Relaxed structures from a DFT study of As on Ga's site at the P core of the 30° Shockley partial in GaP (F-43m)

They can include metastable forms and reference structures, such as a clean host or a free molecule. Learned potentials proposed many of the starting structures, and made any amorphous part.

The defect in the dipole's cell (AsGa287P288, charge -1, net moment 1 μB), relaxed in r2SCAN:
576
Lattice="20.6184 -18.908 0.9328 19.5518 18.908 -0.8187 0 0 15.4207" pbc="T T T"
P 12.017 9.042 -0.345
Ga 27.623 9.847 -0.277
P 16.538 5.899 -0.179
Ga 25.443 6.68 -0.199
P 18.742 9.034 -0.157
P 25.415 9.037 -0.202
Ga 14.261 9.822 -0.225
Ga 20.969 9.816 -0.151
P 14.286 12.188 -0.198
Ga 16.599 3.542 -0.118
Ga 23.289 3.533 -0.095
P 23.226 5.891 -0.147
Ga 18.768 6.676 -0.147
P 20.971 12.173 -0.115
Ga 16.529 12.97 -0.125
Ga 23.192 12.961 -0.141
P 23.214 15.311 -0.065
P 16.591 15.33 -0.039
Ga 18.833 16.131 -0.012
P 12.504 -0.43 0.059
Ga 12.488 -2.792 0.231
Ga 25.828 -2.748 0.226
P 28.169 -6.677 0.388
Ga 10.319 -6.041 0.426
P 10.347 -3.735 0.402
P 30.425 -3.452 0.386
Ga 30.408 -5.839 0.48
P 8.072 -6.722 0.572
Ga 5.865 -2.781 0.657
Ga 32.693 -2.703 0.827
P 6.02 -0.463 0.914
Ga 3.867 0.371 0.964
P 39.63 -0.409 1.069
Ga 37.432 0.395 1.123
P 32.865 -0.357 1.231
P 4.075 2.739 1.185
P 9.219 -0.539 1.325
Ga 6.347 3.467 1.276
Ga 33.163 3.604 1.44
P 6.402 5.856 1.352
P 33.201 5.954 1.472
Ga 8.646 6.647 1.502
P 10.987 2.684 1.636
P 30.952 2.887 1.606
Ga 28.76 6.737 1.607
P 28.745 9.082 1.626
Ga 10.895 9.854 1.558
Ga 13.205 3.526 1.727
P 13.165 5.891 1.655
P 26.562 5.906 1.72
Ga 15.401 6.677 1.735
P 15.388 9.04 1.716
Ga 24.308 9.829 1.735
P 17.727 2.749 1.833
P 24.407 2.748 1.835
Ga 19.95 3.533 1.844
Ga 26.616 3.543 1.773
P 19.889 5.892 1.789
Ga 22.113 6.678 1.781
P 22.087 9.037 1.772
Ga 17.624 9.822 1.768
P 17.638 12.183 1.805
P 24.308 12.187 1.768
Ga 19.869 12.972 1.823
P 28.886 -0.392 1.879
Ga 11.283 0.329 1.897
Ga 24.536 0.388 1.931
P 19.917 15.332 1.908
Ga 22.146 16.135 1.891
P 15.652 -0.395 2.006
P 22.325 -0.404 1.965
Ga 17.86 0.393 1.976
P 18.009 -16.143 2.125
Ga 20.235 -15.348 2.098
P 20.235 -3.544 2.095
Ga 15.771 -2.754 2.109
Ga 22.458 -2.762 2.103
P 20.298 -12.985 2.169
Ga 15.864 -12.181 2.219
Ga 22.531 -12.201 2.183
P 15.869 -9.825 2.236
P 22.552 -9.838 2.204
Ga 18.089 -9.043 2.198
P 18.068 -6.685 2.175
P 24.781 -6.697 2.219
Ga 13.61 -5.909 2.241
Ga 20.291 -5.903 2.165
P 13.566 -3.551 2.185
P 26.974 -3.54 2.195
Ga 9.189 -2.761 2.206
Ga 29.205 -2.711 2.237
Ga 30.938 0.629 2.239
Ga 24.791 -9.062 2.252
Ga 27.016 -5.902 2.288
P 29.282 -9.876 2.394
Ga 11.42 -9.063 2.36
P 11.404 -6.715 2.376
P 31.533 -6.671 2.442
Ga 6.968 -5.906 2.515
P 6.986 -3.551 2.556
Ga 33.785 -5.913 2.652
P 33.837 -3.55 2.736
Ga 36.103 -2.779 2.829
P 2.723 -0.404 2.873
Ga 0.531 0.4 2.918
P 36.332 -0.419 3.033
As 7.477 0.338 3.148
Ga 34.141 0.361 3.127
P 7.499 2.708 3.265
P 34.247 2.753 3.325
Ga 32.098 6.726 3.418
Ga 9.788 3.436 3.503
Ga 29.886 3.699 3.545
P 9.781 5.833 3.462
P 29.859 6.023 3.534
P 12.018 9.044 3.512
Ga 12.015 6.664 3.558
Ga 14.259 9.828 3.631
Ga 27.635 9.85 3.57
P 14.35 2.743 3.693
P 27.728 2.758 3.693
Ga 16.586 3.528 3.741
P 16.531 5.89 3.677
P 23.233 5.894 3.706
Ga 18.763 6.674 3.709
Ga 25.45 6.689 3.653
P 18.744 9.035 3.697
P 25.421 9.047 3.651
Ga 20.973 9.824 3.703
P 14.279 12.196 3.66
P 20.983 12.187 3.739
Ga 16.521 12.972 3.735
Ga 23.209 12.984 3.711
Ga 27.802 0.375 3.822
P 21.078 2.745 3.78
Ga 23.291 3.534 3.757
P 16.573 15.333 3.827
P 23.253 15.35 3.791
Ga 18.812 16.134 3.848
P 19.006 -0.401 3.895
P 25.607 -0.406 3.898
Ga 14.455 0.389 3.898
Ga 21.211 0.387 3.882
P 21.331 -16.14 4.022
Ga 23.573 -15.345 4.033
P 16.901 -3.547 4.033
Ga 19.113 -2.759 4.012
P 12.213 -0.412 3.973
Ga 16.902 -15.35 4.067
P 16.963 -12.984 4.131
P 23.643 -12.983 4.113
Ga 19.186 -12.197 4.102
P 19.201 -9.834 4.123
Ga 21.43 -9.052 4.126
P 21.414 -6.691 4.102
Ga 16.953 -5.904 4.102
Ga 23.645 -5.913 4.13
P 23.59 -3.553 4.053
Ga 12.426 -2.762 4.1
Ga 25.818 -2.757 4.088
Ga 25.891 -12.215 4.181
P 25.92 -9.844 4.193
Ga 14.76 -9.046 4.173
P 14.739 -6.693 4.153
P 28.173 -6.673 4.241
P 10.198 -3.471 4.25
P 30.44 -3.447 4.237
P 12.548 -9.84 4.254
Ga 28.163 -9.054 4.294
Ga 10.256 -5.863 4.281
Ga 30.413 -5.836 4.332
P 8.065 -6.705 4.418
Ga 5.923 -2.734 4.538
Ga 32.729 -2.734 4.669
Ga 31.006 0.625 4.72
P 5.969 -0.357 4.849
Ga 3.787 0.429 4.83
P 39.574 -0.405 4.943
Ga 37.375 0.396 5.007
P 4.056 2.783 5.038
P 33.054 -0.413 5.074
Ga 6.325 3.545 5.144
P 6.388 5.907 5.194
Ga 33.185 3.608 5.274
P 33.21 5.955 5.325
P 30.988 2.871 5.422
Ga 8.647 6.656 5.352
Ga 10.895 9.859 5.413
P 10.946 2.677 5.512
P 13.153 5.876 5.515
Ga 28.756 6.744 5.484
P 28.743 9.087 5.486
Ga 13.194 3.505 5.592
Ga 26.608 3.547 5.608
P 19.889 5.889 5.642
P 26.558 5.909 5.574
Ga 15.394 6.667 5.589
Ga 22.112 6.673 5.632
P 15.384 9.033 5.569
P 22.082 9.031 5.626
Ga 17.622 9.816 5.622
Ga 24.303 9.817 5.589
P 24.292 12.172 5.625
P 29.063 -0.342 5.724
P 17.731 2.747 5.683
P 24.401 2.748 5.69
Ga 19.953 3.53 5.696
P 17.638 12.178 5.656
Ga 19.869 12.97 5.675
Ga 22.139 16.14 5.736
P 15.667 -0.404 5.798
P 22.305 -0.408 5.833
Ga 17.871 0.39 5.794
Ga 24.506 0.388 5.81
P 19.915 15.33 5.756
Ga 15.775 -2.761 5.946
P 17.993 -16.142 5.984
Ga 20.221 -15.343 5.957
P 20.292 -12.981 6.025
Ga 22.526 -12.194 6.04
P 18.069 -6.686 6.033
Ga 20.292 -5.906 6.022
P 13.572 -3.564 6.005
P 20.233 -3.547 5.954
P 26.996 -3.522 6.046
Ga 22.455 -2.764 5.96
Ga 11.141 0.357 5.98
Ga 15.871 -12.179 6.072
P 15.872 -9.824 6.093
P 22.552 -9.832 6.059
Ga 24.791 -9.053 6.108
Ga 18.092 -9.044 6.055
P 24.788 -6.687 6.073
Ga 13.615 -5.92 6.079
Ga 27.026 -5.889 6.141
Ga 29.234 -2.679 6.084
P 29.282 -9.869 6.248
Ga 11.419 -9.066 6.176
P 11.404 -6.717 6.156
P 31.53 -6.667 6.299
Ga 9.154 -2.864 6.319
Ga 6.953 -5.95 6.368
P 6.945 -3.602 6.443
Ga 33.781 -5.909 6.517
P 33.823 -3.545 6.615
Ga 36.084 -2.766 6.698
P 2.684 -0.399 6.727
Ga 0.504 0.406 6.77
Ga 7.029 0.417 6.787
P 36.261 -0.402 6.932
P 9.126 -0.58 7.036
Ga 34.053 0.42 7.049
P 7.453 2.74 7.074
P 34.233 2.785 7.192
P 9.767 5.845 7.322
Ga 32.092 6.726 7.268
Ga 9.756 3.459 7.359
Ga 29.893 3.594 7.379
P 29.875 5.952 7.378
Ga 12.01 6.664 7.415
P 12.016 9.043 7.366
Ga 27.623 9.838 7.425
P 14.376 2.74 7.546
P 27.71 2.774 7.538
P 16.536 5.895 7.531
Ga 25.443 6.676 7.51
P 25.414 9.033 7.506
Ga 14.26 9.822 7.486
P 14.284 12.188 7.513
Ga 27.879 0.421 7.615
P 21.074 2.742 7.636
Ga 16.599 3.537 7.592
Ga 23.289 3.531 7.613
P 23.226 5.89 7.562
Ga 18.767 6.675 7.563
P 18.742 9.034 7.553
Ga 20.969 9.817 7.559
P 20.97 12.177 7.595
Ga 16.527 12.969 7.586
Ga 23.192 12.964 7.567
P 23.209 15.322 7.645
P 25.667 -0.395 7.724
Ga 14.616 0.391 7.73
Ga 21.184 0.383 7.743
P 16.584 15.329 7.673
Ga 18.824 16.132 7.704
P 12.457 -0.445 7.788
P 18.972 -0.402 7.752
P 21.322 -16.135 7.877
Ga 16.9 -15.345 7.931
Ga 23.561 -15.332 7.899
P 16.888 -3.546 7.887
P 23.599 -3.547 7.906
Ga 12.49 -2.808 7.95
Ga 19.104 -2.759 7.866
Ga 25.829 -2.749 7.935
P 16.962 -12.981 7.989
P 23.638 -12.973 7.973
Ga 19.186 -12.195 7.962
Ga 25.886 -12.205 8.046
P 19.204 -9.833 7.98
Ga 21.432 -9.05 7.984
Ga 14.751 -9.05 8.026
P 14.728 -6.693 8.007
P 21.419 -6.689 7.957
Ga 16.945 -5.905 7.956
Ga 23.65 -5.908 7.985
P 12.53 -9.827 8.101
P 25.916 -9.836 8.053
P 28.169 -6.672 8.098
Ga 10.317 -6.051 8.131
P 10.34 -3.737 8.112
P 30.425 -3.45 8.097
Ga 28.161 -9.052 8.15
Ga 30.408 -5.837 8.19
P 8.07 -6.73 8.268
Ga 5.865 -2.789 8.404
Ga 32.692 -2.701 8.538
P 5.888 -0.421 8.628
Ga 3.742 0.424 8.683
P 39.602 -0.409 8.807
Ga 37.411 0.397 8.848
P 32.865 -0.355 8.942
P 4.053 2.775 8.892
Ga 6.327 3.541 8.984
P 6.384 5.905 9.056
Ga 33.163 3.604 9.15
P 33.201 5.953 9.181
Ga 8.642 6.659 9.218
P 9.203 -0.605 9.317
P 10.989 2.693 9.336
P 30.951 2.888 9.317
Ga 28.761 6.73 9.313
P 28.746 9.074 9.33
Ga 10.895 9.858 9.269
Ga 13.216 3.526 9.437
P 13.164 5.89 9.366
P 26.561 5.902 9.429
Ga 15.402 6.676 9.445
P 15.387 9.039 9.426
Ga 24.304 9.814 9.444
P 17.73 2.747 9.541
P 24.407 2.746 9.544
Ga 26.616 3.54 9.482
P 19.888 5.889 9.498
Ga 22.111 6.673 9.49
P 22.082 9.031 9.482
Ga 17.623 9.82 9.479
P 17.637 12.182 9.515
P 24.298 12.17 9.475
Ga 19.869 12.97 9.535
P 28.885 -0.392 9.589
Ga 24.537 0.387 9.64
Ga 19.952 3.53 9.553
P 19.916 15.33 9.619
Ga 22.144 16.131 9.605
P 15.665 -0.403 9.701
P 22.327 -0.406 9.672
Ga 11.306 0.361 9.653
Ga 17.87 0.39 9.677
P 18 -16.141 9.84
Ga 20.224 -15.342 9.818
P 20.236 -3.546 9.804
Ga 15.783 -2.762 9.815
Ga 22.46 -2.763 9.812
P 20.293 -12.981 9.885
Ga 15.865 -12.183 9.93
Ga 22.525 -12.195 9.905
P 15.87 -9.827 9.945
P 22.55 -9.833 9.92
Ga 18.09 -9.045 9.909
P 18.07 -6.687 9.884
P 24.779 -6.692 9.933
Ga 13.619 -5.926 9.946
Ga 20.293 -5.905 9.875
P 13.582 -3.569 9.888
P 26.973 -3.538 9.906
Ga 29.204 -2.71 9.947
Ga 24.787 -9.055 9.969
Ga 27.016 -5.9 10
Ga 9.193 -2.898 9.975
Ga 30.937 0.63 9.951
P 29.281 -9.867 10.105
Ga 11.425 -9.083 10.059
P 11.415 -6.74 10.069
P 31.533 -6.668 10.153
Ga 6.963 -5.961 10.217
P 6.978 -3.614 10.27
Ga 33.785 -5.912 10.363
P 33.835 -3.55 10.448
Ga 7.216 0.373 10.407
Ga 36.099 -2.778 10.543
P 2.713 -0.409 10.609
Ga 0.52 0.402 10.652
P 36.322 -0.419 10.757
Ga 34.134 0.363 10.845
P 7.506 2.7 10.888
P 34.243 2.755 11.039
Ga 32.098 6.722 11.129
Ga 9.79 3.44 11.199
P 9.779 5.832 11.172
P 29.857 6.023 11.245
P 12.017 9.042 11.222
Ga 29.885 3.699 11.256
Ga 12.016 6.662 11.27
Ga 14.259 9.827 11.342
Ga 27.637 9.83 11.278
P 14.361 2.741 11.402
P 27.726 2.758 11.404
P 16.533 5.89 11.387
P 23.232 5.891 11.415
Ga 18.765 6.673 11.419
Ga 25.449 6.683 11.363
P 18.744 9.033 11.407
P 25.419 9.039 11.36
Ga 20.972 9.82 11.414
P 14.279 12.195 11.37
P 20.982 12.18 11.449
Ga 16.522 12.971 11.446
Ga 23.209 12.97 11.423
Ga 27.8 0.375 11.532
P 21.078 2.744 11.49
Ga 16.594 3.53 11.45
Ga 23.291 3.532 11.467
P 16.574 15.332 11.537
P 23.258 15.331 11.496
P 19.013 -0.402 11.599
P 25.605 -0.406 11.608
Ga 14.506 0.388 11.599
Ga 21.216 0.387 11.589
Ga 18.814 16.13 11.562
P 21.329 -16.138 11.737
P 16.906 -3.549 11.743
Ga 19.117 -2.76 11.721
P 12.285 -0.43 11.665
Ga 16.899 -15.348 11.784
Ga 23.573 -15.347 11.762
P 16.96 -12.983 11.845
P 23.642 -12.984 11.833
Ga 19.183 -12.195 11.819
P 19.199 -9.833 11.838
Ga 21.428 -9.051 11.843
P 21.412 -6.69 11.816
Ga 16.955 -5.907 11.811
Ga 23.644 -5.912 11.845
P 23.589 -3.552 11.766
Ga 12.455 -2.786 11.804
Ga 25.817 -2.757 11.799
Ga 25.888 -12.21 11.909
P 25.918 -9.84 11.911
Ga 14.76 -9.051 11.883
P 14.742 -6.698 11.864
P 30.438 -3.447 11.948
P 12.548 -9.845 11.964
Ga 28.162 -9.052 12.009
P 28.172 -6.671 11.954
Ga 10.278 -5.932 11.985
Ga 30.413 -5.836 12.043
P 10.249 -3.56 11.961
P 8.07 -6.731 12.124
Ga 5.939 -2.792 12.25
Ga 32.727 -2.734 12.381
P 6.17 -0.431 12.389
Ga 31.002 0.627 12.433
Ga 3.937 0.383 12.496
P 39.576 -0.409 12.669
Ga 37.377 0.397 12.726
P 4.096 2.749 12.737
P 33.048 -0.413 12.79
Ga 6.365 3.5 12.827
P 6.402 5.877 12.9
Ga 33.182 3.611 12.988
P 33.207 5.958 13.04
P 30.985 2.873 13.135
Ga 8.65 6.65 13.068
Ga 10.895 9.857 13.124
P 10.964 2.676 13.207
P 13.158 5.879 13.224
Ga 28.755 6.743 13.198
P 28.743 9.086 13.202
Ga 13.202 3.51 13.299
Ga 26.607 3.547 13.32
P 26.556 5.908 13.286
Ga 15.398 6.671 13.3
Ga 22.113 6.671 13.343
P 15.386 9.035 13.279
P 22.081 9.028 13.337
Ga 17.624 9.818 13.332
Ga 24.302 9.811 13.3
P 24.294 12.162 13.337
P 29.06 -0.342 13.436
P 17.734 2.749 13.395
P 24.4 2.748 13.402
Ga 19.955 3.531 13.407
P 19.89 5.889 13.353
P 17.641 12.179 13.366
Ga 19.874 12.97 13.385
Ga 22.159 16.134 13.446
P 15.696 -0.403 13.505
P 22.303 -0.406 13.546
Ga 17.891 0.392 13.502
Ga 24.504 0.388 13.522
P 19.927 15.331 13.463
Ga 11.227 0.348 13.631
P 17.996 -16.141 13.697
Ga 20.226 -15.347 13.675
P 20.294 -12.984 13.74
P 18.066 -6.684 13.747
Ga 20.289 -5.903 13.735
P 13.585 -3.568 13.72
P 20.231 -3.545 13.667
Ga 15.785 -2.761 13.657
Ga 22.453 -2.763 13.673
Ga 15.868 -12.177 13.786
Ga 22.529 -12.2 13.761
P 15.869 -9.822 13.807
P 22.553 -9.835 13.775
Ga 24.793 -9.058 13.827
Ga 18.089 -9.042 13.768
P 24.788 -6.69 13.788
Ga 13.619 -5.924 13.791
P 26.995 -3.522 13.758
Ga 29.232 -2.679 13.796
Ga 11.422 -9.077 13.892
P 11.413 -6.734 13.879
Ga 27.025 -5.89 13.854
P 29.283 -9.873 13.958
P 31.53 -6.669 14.009
Ga 9.188 -2.932 13.982
Ga 6.961 -5.976 14.077
P 6.97 -3.642 14.148
Ga 33.781 -5.91 14.228
P 33.824 -3.546 14.325
Ga 36.086 -2.767 14.408
P 2.783 -0.408 14.407
Ga 7.133 0.342 14.442
P 9.257 -0.645 14.524
Ga 0.578 0.395 14.46
P 36.259 -0.403 14.643
Ga 34.052 0.421 14.761
P 7.486 2.689 14.771
P 34.233 2.786 14.903
P 9.774 5.83 15.029
Ga 32.089 6.731 14.985
Ga 9.773 3.437 15.072
Ga 29.892 3.596 15.092
P 29.873 5.954 15.093
Ga 12.011 6.661 15.125
P 27.709 2.775 15.25
Ga 27.877 0.421 15.327
P 14.378 2.746 15.258
P 21.073 2.744 15.349
P 25.665 -0.394 15.436
Ga 14.645 0.398 15.433
P 18.97 -0.398 15.47
Ga 21.182 0.385 15.458
P 21.347 -16.144 15.583
Ga 23.595 -15.365 15.607
Ga 16.901 -15.345 15.642
P 16.886 -3.541 15.605
P 23.598 -3.546 15.617
Ga 19.101 -2.756 15.58
P 16.961 -12.981 15.701
P 23.653 -12.998 15.681
Ga 19.185 -12.195 15.673
P 19.203 -9.833 15.691
Ga 14.748 -9.044 15.742
Ga 21.431 -9.049 15.695
P 14.724 -6.687 15.725
P 21.417 -6.688 15.668
Ga 16.942 -5.9 15.67
Ga 23.649 -5.907 15.696
Ga 25.904 -12.239 15.76
P 25.923 -9.86 15.764
P 12.528 -9.822 15.824
Ga 28.162 -9.059 15.861
